HfZr2NbO8 (R-3m) | MACE-MPA-0 (machine-learned potential) | ΔEf: -3.26 eV atom⁻¹
Cd4SbB3O10 (Cm) | PBE | electron effective mass m*: 0.89 mₑ
HgZnSSe (P3m1), -0.5% biaxial strain in the (11-20) plane | PBEsol | out-of-plane strain normal to (11-20): 0.571 %
TaNb2N3 (C2/m), under 7.5 GPa | PET-OMAD-S (machine-learned potential) | volume per atom: 10.3 Å^3/atom
TiNbSi2 (Cmmm) | PBEsol (remark: without LO-TO splitting) | highest-frequency Γ mode without LO–TO splitting: 383 cm^-1
NbMoS4, two-dimensional (2D) nanosheet, in-plane uniaxial ε = +1.5%, ⊥ shortest lattice translation | PET-MAD-S 1.6 (machine-learned potential) | strain energy: 1.886 meV per atom | uniaxial stress as force per unit width (positive for tension): 1.304 N/m
WCu (P4/nmm) | PET-OMat-S (machine-learned potential) | volume per atom: 14.3 Å^3/atom
NiPt (P3m1), +0.8% biaxial strain in the (11-20) plane | PBE | unit-cell parameter a: 2.719 Å | lattice constant c: 12.96 Å | ρ: 15.35 g/cm3 | average nearest-neighbor distance: 2.583 Å | min. Ni–1NN distance: 2.466 Å | distance from Ni to its farthest first-shell neighbor: 2.719 Å